Calculated properties

formula  space group  theory  result
BiO3Rb  R-3  DFT-r2SCAN  formation energy -1.26 eV per atom
VO  Pm-3m  DFT-PBE  computed band gap 0.00 eV
AgO4Ra2  I4/mmm  PBEsol with the coupling to phonons  Sommerfeld coefficient γ 4.60 mJ/(mol K²)
ZnBe2Cl6  P-4n2  DFT-PBE  density 2.16 g/cm³; energy above competing phases 13 meV/atom; cohesive energy 3.27 eV/atom
CrNaSe2  Fd-3m  DFT-PBE  computed band gap 0.76 eV
NbO4Si  I4_1/amd  DFT-PBE  density 4.69 g/cm³; energy above competing phases 153 meV/atom; cohesive energy 6.51 eV/atom
LaMoO3  Pnma  DFT-r2SCAN  computed least direct gap 1.45 eV
HgO2Rb2  I4/mmm  DFT-r2SCAN  bulk modulus 29 GPa
RhS6Sn2Tl  P-31m  r2SCAN+rVV10  energy given off on taking up O2 4.20 eV per molecule; mass that the first step takes up as O2 6.5 %
GdScWO6  P321  PBE0  formation energy -3.08 eV per atom
Ba2S3SiTe  Pnma  HSEsol  volume 28.5 Å³ per atom
B2CaW2  I4/mmm  DFT-PBE  density 8.80 g/cm³; cohesive energy 6.15 eV/atom; states at Fermi level 0.37 per eV per atom
BaCo2LaO6  P4_2/mmc  DFT-r2SCAN  formation energy -2.24 eV per atom
ScCm3O6  P2_1/c  DFT-HSE06  computed least direct gap 4.64 eV
L21 GeRu2V  -  DFT-r2SCAN  magnetic moment 0.25 μB per atom
BiLuS2Se  R3m  optB86b-vdW  computed least direct gap 1.13 eV